{"formula": "Ga6Hf10N(11-20) surface", "sg": "#162", "case": "film thickness 7.9 Å", "xc": "r2SCAN", "DOS within ~0.2 eV of EF [states/eV per atom]": 0.817}